DFT results

According to r2SCAN, a random substitutional alloy of (Mo0.25Ni0.75)2B [I4/mcm, #140] has a ΔH_mix of 110.9 meV/atom, a regular solution parameter Ω of 0.887 eV per shared site, a mass density of 8.48 g/cm3 and an excess volume relative to Vegard's law of 2.5 %.
According to r2SCAN, a random alloy of FePd0.75Ni0.25 [P4/mmm] has a ΔH_mix of 17.0 meV/atom, a regular solution parameter Ω of 0.181 eV per shared site, a net magnetic spin moment μ_spin of 1.76 Bohr magnetons per atom, a mass density of 9.52 g/cm3 and an excess volume relative to Vegard's law of 0.6 %.
According to r2SCAN, a random alloy of Cu3As0.25Fe0.75S4 [I-42m] has a ΔH_mix of -1.5 meV/atom, a regular solution parameter Ω of -0.065 eV per shared site, a net magnetic spin moment μ_spin of 0.28 Bohr magnetons per atom, a mass density of 4.44 g/cm3 and an excess volume relative to Vegard's law of 0.0 %.
At the r²SCAN+rVV10 level, a random alloy of ZnSnSb0.208P1.792 [I-42d] shows a ΔH_mix of 17.0 meV/atom, a regular solution parameter Ω of 0.365 eV per shared site, a mass density of 4.75 g/cm3 and an excess volume relative to Vegard's law of -0.1 %.
At the r²SCAN+rVV10 level, a random substitutional alloy of Pb0.491Ba0.509S [Fm-3m, #225] shows a ΔH_mix of 12.7 meV/atom, a regular solution parameter Ω of 0.102 eV per shared site, a mass density of 5.71 g/cm3 and an excess volume relative to Vegard's law of 0.8 %.
According to r2SCAN, a random alloy of Zn0.875Mg0.125GeO3 [R-3] has a ΔH_mix of -0.4 meV/atom, a regular solution parameter Ω of -0.020 eV per shared site, a mass density of 6.10 g/cm3 and an excess volume relative to Vegard's law of 0.0 %.
According to r²SCAN+rVV10, a random alloy of AgIn0.1Al0.9Te2 [I-42d] has a ΔH_mix of 0.9 meV/atom, a regular solution parameter Ω of 0.039 eV per shared site, a mass density of 5.42 g/cm3 and an excess volume relative to Vegard's law of 0.0 %.
According to r²SCAN+U, a random substitutional alloy of (Fe0.625In0.375)2O3 [R-3c, #167] has a ΔH_mix of 43.2 meV/atom, a regular solution parameter Ω of 0.461 eV per shared site, a mass density of 6.08 g/cm3 and an excess volume relative to Vegard's law of 0.5 %.
According to r²SCAN+rVV10, a random substitutional alloy of CuGa(Te0.375Se0.625)2 [I-42d, #122] has a ΔH_mix of 17.8 meV/atom, a regular solution parameter Ω of 0.152 eV per shared site, a mass density of 5.80 g/cm3 and an excess volume relative to Vegard's law of 0.1 %.
According to r²SCAN+rVV10, a random substitutional alloy of Bi4Te0.75Se2.25 [R-3m, #166] has a ΔH_mix of 6.6 meV/atom, a regular solution parameter Ω of 0.082 eV per shared site, a mass density of 8.28 g/cm3 and an excess volume relative to Vegard's law of 0.6 %.
At the r²SCAN+U level, a random substitutional alloy of (V0.75Cr0.25)2O3 [C2/c, #15] shows a ΔH_mix of 6.3 meV/atom, a regular solution parameter Ω of 0.083 eV per shared site, a net magnetic spin moment μ_spin of 0.00 Bohr magnetons per atom, a mass density of 4.98 g/cm3 and an excess volume relative to Vegard's law of 0.0 %.
According to r²SCAN+U, a random substitutional alloy of Mo0.75Ir0.25O2 [P4_2/mnm, #136] has a ΔH_mix of 9.2 meV/atom, a regular solution parameter Ω of 0.148 eV per shared site, a net magnetic spin moment μ_spin of 0.42 Bohr magnetons per atom, a mass density of 7.44 g/cm3 and an excess volume relative to Vegard's law of 0.0 %.